Computed values

[rev-vdW-DF2] Sn2Al2Ba3, thin (100)-oriented layer, approx. thickness 11 Å, In instead of the outermost Al: work function = 3.44 eV